| crystal | symmetry | system | theory | remark | result |
|---|---|---|---|---|---|
| κ-Al2O3 | - | N substitutional on O (NO), Wyckoff position 4a at (0.02, 0.82, 0.13), chemical potentials most favourable to the defect | r²SCAN with HSE06 band edges | further charges may be stable | formation energy (EF = Eg/2) 1.38 eV |
| SrYAuSi3 | Fmmm, #69 | Mössbauer signal from 197Au nuclei | r²SCAN | - | Au quadrupole splitting 1.80 mm/s; zz component of the Au electric-field-gradient tensor in its principal axis system 17.0 ×10²¹ V/m²; Au-site field-gradient asymmetry parameter 0.04 |
| Sr(VO)2(PO4)2 | Fdd2, #43 | - | r²SCAN+U | - | root mean square displacement (RMSD) of Sr along the crystallographic a axis at 298 K 0.085 Å; r.m.s. amplitude of vibration of strontium parallel to the b axis at 298 K 0.092 Å; rms displacement of Sr along c at 298 K 0.077 Å; root mean square displacement (RMSD) of V along the crystallographic a axis at 298 K 0.065 Å; r.m.s. amplitude of vibration of vanadium parallel to the b axis at 298 K 0.064 Å; rms displacement of V along c at 298 K 0.064 Å |
| Lu2ZrO5 | Cmcm, #63 | Hf substitutional on Lu (HfLu), under the most favorable growth conditions for the defect | r²SCAN with HSE06 band edges | - | formation energy at the VBM for charge state 0 0.91 eV |
| CaF2 | Fm-3m | interstitial Cu | r²SCAN with HSE06 band edges | - | (+3/+2) level relative to the valence band maximum 0.38 eV |
| Sr2PtN2 | I4/mmm | - | r²SCAN shifted to the HSE06 gap | - | direct absorption edge (α = 1 μm⁻¹) 1.49 eV |
| BaAuScTe3 | C2/m, #12 | - | r²SCAN+rVV10 | - | zz component of the Au electric-field-gradient tensor in its principal axis system 7.95 ×10²¹ V/m²; Au-site field-gradient asymmetry parameter 0.50 |
| Ba4Ga2O | P2_1/m, #11 | - | r²SCAN+rVV10 | - | shortest Ba–O bond length 2.44 Å; shortest Ga–Ga bond length 2.52 Å |
| BiCr2TiO8 | Cmmm, #65 | - | r²SCAN | - | Dsw 139 meV Å²; exchange stiffness constant 2.1 pJ/m |
| GeVSe3 | P21/m | - | r²SCAN + SOC | - | magnetic anisotropy constant K 0.11 MJ/m³; E_MCA 0.072 meV per magnetic atom |
| Rb4MnPu3S8 | R-3m, #166 | - | HSE06 | - | calculated E_gap 0.6 eV |
| iron-tantalum-boron glass (72 at.% Fe, 9 at.% Ta and 19 at.% B) | - | - | r²SCAN | a learned potential made the glass; the density missed its lab check | elastic modulus 155.213 GPa; mean coordination by solid-angle shells 12.160; mean bond length by solid-angle shells 2.512 Å |